polar orthorhombic (Pca21) Hf0.5Zr0.5O2 with In on 3.12% of the cation sites and Ta on 3.12% of the cation sites (stress-free, one quasi-random Hf15Zr15InTaO64 cell, uniform polarization reversal through the tetragonal structure) was studied in r2SCAN+rVV10, where its mean displacement of the anion sublattice relative to the cation sublattice equals 0.572 angstrom and its effective charge of an anion over its travel equals -1.96 e.

La- and Ta-codoped o-Hf0.5Zr0.5O2 (Pca2₁), La at 12.5% and Ta at 12.5% of the cation sublattice (zero stress, single Hf12Zr12La4Ta4O64 SQS, homogeneous polarization switching via Pbcm, O ions crossing the cation planes) was studied in r2SCAN+rVV10 (remark: the polar phase is strongly distorted), where its mean displacement of the anion sublattice relative to the cation sublattice equals 0.845 angstrom and its effective charge of an anion over its travel equals -2.01 e.

Zr-substituted Pca2₁ HfO2, 75% of cation sites (zero stress, single Zr24Hf8O64 SQS, homogeneous polarization switching via Pbcm, O ions crossing the cation planes) was studied in r2SCAN+rVV10, where its mean displacement of the anion sublattice relative to the cation sublattice equals 0.693 angstrom and its effective charge of an anion over its travel equals -2.03 e.

the polar Pca2₁ phase of ZrO2 with 3.12 cat.% Mg and compensating vacancies on 1.56% of O sites (biaxially strained (-2%) (111) film, single Zr31MgO63 SQS, coherent polarization reversal, O-crossing path through Pbcm (cation planes traversed)) was studied in r2SCAN+rVV10, where its mean displacement of the anion sublattice relative to the cation sublattice equals 0.677 angstrom and its effective charge of an anion over its travel equals -1.99 e.